Computed values

CdSe2Te3Zn4 (Cm) was studied in r2SCAN+rVV10, where its theoretical largest spacing between adjacent energy levels near the Fermi level equals 0.649 eV and its theoretical ε(lowest unoccupied) − ε(highest occupied) equals 0.649 eV.
Within r²SCAN, the Mo-Cr compound Mo4Cr5 (I4/mmm) is found to have a lattice parameter a of 8.958 Å and a lattice parameter c of 2.999 Å.
Within HSE06, AlS3Si (P-31m) is found to have an enthalpy of formation of -0.86 eV/atom.
The (100) face of magnesium mercury zinc telluride (MgHg2Zn2Te5) (I-4m2) (8.9 Å film) was studied in HSEsol, where its ionization energy equals 5.56 eV.
The (10-11) face of hafnium carbide (Hf4C3) (R-3m) (8.5 Å film) was studied in PBEsol, where its electronic DOS in a window of about ±0.2 eV centered on the Fermi energy equals 0.713 states/eV per atom.
Al2SiGeO6 (P31m) was studied in rSCAN, where its directional harmonic mean hole mass ⟨1/mh*⟩⁻¹ equals 0.781 m_0 and its E_mix (ref. AlGeO3 and AlSiO3, both P-31m) equals -12.76 meV atom⁻¹.
The (10-10) face of zirconium oxide (Zr3O) (R-3c) (6.5 Å film) was studied in HSE06 (remark: doubtful: it includes the strain energy of another functional's geometry), where its surface energy σ equals 1.94 J m-2.
The (11-20) surface of V6WO12 (R-3) (8.9 Å film) was studied in PBEsol, where its electronic DOS in a window of about ±0.2 eV centered on the Fermi energy equals 0.488 states/eV per atom, its spin polarization ratio near the Fermi energy equals 97.76 % and its largest atomic spin magnetic moment equals 1.736 μ_B.
Within PBEsol, the Sr-Sc-Hf-Pt compound SrScHfPt2 (I-4m2) is found to have a volume of 22.8 Å³/atom.
Within rev-vdW-DF2, a neutral V vacancy in Ta2V3Co (R-3m) (24-atom cell) is found to have an electronic DOS in a window of about ±0.4 eV centered on the Fermi energy of 1.154 states/eV per atom.
A neutral C interstitial in Mn3Ir (Pm-3m) (32-atom cell) was studied in PBEsol (remark: doubtful), where its electronic DOS in a window of about ±0.4 eV centered on the Fermi energy equals 1.111 states/eV per atom, its spin polarization ratio near the Fermi energy equals 2.80 %, its M_tot per cell equals 1.05 μ_B and its largest atomic spin magnetic moment equals 1.136 μ_B.
Within r2SCAN+D3(BJ)-ATM, the Ca-Pt-Ga-Sn compound Ca3PtGa3Sn2 (P31m) is found to have an electronic DOS in a window of about ±0.4 eV centered on the Fermi energy of 0.345 states/eV per atom.
A substitutional As impurity at the Ge site (As(Ge)) (site 3 of 3) in CaGe2O5 (P-1) (1 in 8) was studied in r²SCAN, where its ΔE_sub equals 3.07 eV.
Within PBEsol, InSbTe2 (R3m) is found to have a lattice parameter a of 4.275 Å, a lattice parameter c of 23.65 Å, a mass density of 6.546 g/cm^3, an average distance from each atom to its closest neighbor of 3.098 Å and a shortest nearest-neighbor distance of 3.060 Å.
Within WC, a neutral Ge vacancy (site 5 of 5) in SnGe11 (C222) (24-atom cell, Sn-rich) (remark: doubtful: it includes the strain energy of another functional's geometry) is found to have a formation energy E_f of 2.25 eV.
Within HSE06, a neutral O interstitial in HfTa5W6 (C2/m) (24-atom cell) is found to have an electronic DOS in a window of about ±0.4 eV centered on the Fermi energy of 0.563 states/eV per atom.
The (110) face of sodium gold carbide (NaAuC2) (P4/mmm) (10.5 Å film) was studied in TASK, where its electron affinity (EA) equals 3.03 eV.
Within PET-OMat-S (machine-learned potential), Ti2NbIn (Cmcm) is found to have a modulus of rigidity (Hill average) of 48.77 GPa, a Young's modulus (Voigt–Reuss–Hill average) of 128.2 GPa, a Poisson's ratio (Hill) of 0.314, a polycrystalline longitudinal sound velocity of 5.112 km/s, a transverse elastic wave velocity in the polycrystal of 2.661 km/s and a ΘD (elastic) of 336.5 K.
The (100) face of Pt-Ag-Zn compound Pt2AgZn2 (P4/mbm) (11.0 Å film) was studied in rev-vdW-DF2 (remark: doubtful: it includes the strain energy of another functional's geometry), where its surface energy σ equals 1.71 J m-2.
NbPd3Au5 (Imm2) was studied in MS1 (remark: doubtful: it includes the strain energy of another functional's geometry), where its enthalpy of formation equals -0.20 eV/atom.
the PRbS3(110) surface (Immm) (21.4 Å film) was studied in TASK, where its ionization energy equals 5.45 eV.
Within PBEsol, a neutral Si interstitial in Ca5InSi2 (Fmmm) (32-atom cell) is found to have an electronic DOS in a window of about ±0.4 eV centered on the Fermi energy of 0.564 states/eV per atom.
A neutral Mg vacancy in MgPt2Ga (P63/mmc) (32-atom cell) was studied in r²SCAN, where its electronic DOS in a window of about ±0.4 eV centered on the Fermi energy equals 0.384 states/eV per atom.
Within r2SCAN+D3(BJ), scandium bismuth telluride (ScBiTe3) (R3m) is found to have a directional harmonic mean hole mass ⟨1/mh*⟩⁻¹ of 0.484 m_0.